Computed values

1. Ru (P6_3/mmc), free-standing 0.7 nm thick (10-10) film, 6-layer slab, Ru-terminated on both sides with an as-cut outer interlayer spacing of 0.78 Å, ordered O adlayer on the top surface at 8.7 atoms/nm²: RPBE on rescaled r²SCAN geometries (remark: functionals differ widely on its moments) density of states at the Fermi energy per conductor atom 1.50 states/(eV atom)
2. α-Al2O3(0001) slab with a fluorinated surface holding 15.3 F per nm², reaction Al* + 3 F* + 2 Ga(NMe2)3(g) → Al vacancy + AlF(NMe2)2(g) + 2 GaF(NMe2)2(g) at a top Al atom (originally bonded to 3 O and 3 F), in-plane supercell area: 1.37 nm2: RPBE//r²SCAN+rVV10 (remark: r2SCAN+rVV10 missed its lab check on which materials etch) total reaction energy per atom removed 2.73 eV